adsorbate-free Mo(110) against non-crystalline Si₃N₄ with 4.3 NH₂ and 4.3 NH per square nanometre, initial uptake of bis(cyclopentadienyl)dihydridomolybdenum after the inhibitor (dimethylamino)trimethylsilane (100 Pa; a full layer wherever it stays), 10 Pa precursor partial pressure by transition-state theory on rev-vdW-DF2//r2SCAN+rVV10 (no better than guessing on published processes) (remark: this method missed its lab check on sticking probabilities; first steps on ideal surfaces, not a film's selectivity; one patch of a glass that a learned potential made; the slab has a lower form; this approach missed its lab check on selectivity; uptake on Mo(110) is rough) -> log10 of the Mo(110)/Si₃N₄ uptake rate ratio at 150 °C 13.4, log10 of the Mo(110)/Si₃N₄ uptake rate ratio at 250 °C 10.9, log10 of the Mo(110)/Si₃N₄ uptake rate ratio at 350 °C 9.3